IrAgKF₇ (space group C2/c, no. 15) (share: 10) was studied in HSE06 with 10% exact exchange, where its HSE06 bandgap (10% HF exchange) equals 0.29 eV.
Within HSE06 with 10% exact exchange, OsO₂F (space group C2, no. 5) (share: 10) is found to have a HSE06 bandgap (10% HF exchange) of 0.16 eV.